Simulation summary

single Ge adatom on uncoated InP(110)
functional: transition-state theory on rev-vdW-DF2 with r2SCAN+rVV10's prefactor
remark: the same calculation in r2SCAN+rVV10 missed its lab check on barriers; a lower route may have been missed; the prefactor is assumed, and may be tenfold off
rate per path of hopping in the second easiest direction (25 °C): 11 s⁻¹
rate per path of hopping in the second easiest direction (100 °C): 2100 s⁻¹
rate per path of hopping in the second easiest direction (250 °C): 880000 s⁻¹
rate per path of hopping in the second easiest direction (400 °C): 2.5e+07 s⁻¹

Bi adatom on W(100)
functional: transition-state theory on PBEsol with r2SCAN+rVV10's prefactor
remark: the same calculation in r2SCAN+rVV10 missed its lab check on barriers
rate per path of hopping in the second easiest direction (25 °C): 3.9e-09 s⁻¹
rate per path of hopping in the second easiest direction (100 °C): 6e-05 s⁻¹
rate per path of hopping in the second easiest direction (250 °C): 3.5 s⁻¹
rate per path of hopping in the second easiest direction (400 °C): 1500 s⁻¹

single adatom of Cu on the Mo(110) substrate capped with one pseudomorphic Ru layer
functional: transition-state theory on RPBE with r2SCAN+rVV10's prefactor
remark: not checked against measurements; probably depends on the cell's size; the added element's arrangement is assumed; the prefactor is assumed, and may be tenfold off
rate per path of hopping in the second easiest direction (25 °C): 86000 s⁻¹
rate per path of hopping in the second easiest direction (100 °C): 3e+06 s⁻¹
rate per path of hopping in the second easiest direction (250 °C): 1.7e+08 s⁻¹
rate per path of hopping in the second easiest direction (400 °C): 1.6e+09 s⁻¹

single Sb adatom on uncoated GaN(10-10)
functional: transition-state theory on rev-vdW-DF2 with r2SCAN+rVV10's prefactor
remark: the same calculation in r2SCAN+rVV10 missed its lab check on barriers; the prefactor is assumed, and may be tenfold off
rate per path of hopping in the second easiest direction (25 °C): 4e-15 s⁻¹
rate per path of hopping in the second easiest direction (100 °C): 9.8e-10 s⁻¹
rate per path of hopping in the second easiest direction (250 °C): 0.0013 s⁻¹
rate per path of hopping in the second easiest direction (400 °C): 3.4 s⁻¹

a single Au adatom on Cu(110) under 1.5% of biaxial tension
functional: transition-state theory on RPBE with r2SCAN+rVV10's prefactor
remark: not checked against measurements
rate per path of hopping in the second easiest direction (25 °C): 0.028 s⁻¹
rate per path of hopping in the second easiest direction (100 °C): 17 s⁻¹
rate per path of hopping in the second easiest direction (250 °C): 26000 s⁻¹
rate per path of hopping in the second easiest direction (400 °C): 1.5e+06 s⁻¹